Formula  Symmetry  Case  Method  Result  experiment
AlBi3O6(1 1 0)  Cmc21, #36  -  DFT (r2SCAN)  surface energy σ 0.4 J/m^2  -
Ba6In7O16(1 0 0)  I-43d, #220  -  DFT (r2SCAN)  surface energy σ 0.6 J/m^2  -
MnFeGa  Pnma  (210) surface  DFT (r2SCAN)  workfunction 4.5 eV  -
KPd2Sn  R-3m  -  DFT (r2SCAN)  atomic volume 27 Å³ per atom  -
W5Si3-type Cr5Si3  -  -  DFT-PBEsol  D_calc 6.25 g/cm^3; decomposition energy (negative if stable) 58 meV per atom; density of states at the Fermi level 0.85 per eV per atom  density 5.73 g/cm³ (X-ray)
BaBi2O6(0001)  P-31m, #162  -  DFT (r2SCAN)  ionisation energy 5.2 eV  -
monoclinic lanthanum orthotantalate  -  sulfur in an interstitial position  r2SCAN, against HSE06's band edges  donor level below the CBM 2.29 eV; acceptor energy level E_A measured from the top of the valence band 3.20 eV; depth of the deepest CTL from the closest band edge 2.29 eV  -
As3Zr4  I-43d, #220  -  r2SCAN+rVV10  D_calc 7.26 g/cm^3; decomposition energy (negative if stable) 55 meV per atom; cohesion energy 5.94 eV/atom; density of states at the Fermi level 0.61 per eV per atom  -
Ti4CH3  R-3m, #166  -  DFT (r2SCAN)  theoretical band gap E_g 0.0 eV  -
Ca3EuO4  P4/mmm  -  DFT (r2SCAN)  E_form -3.1 eV/atom  -
Ba4Mn3O10  Cmce  -  hybrid DFT (HSE06)  net magnetic moment μ 0.0 μB/atom  -
EuY  P-3m1  -  DFT (r2SCAN)  net magnetic moment μ 3.7 μB/atom  -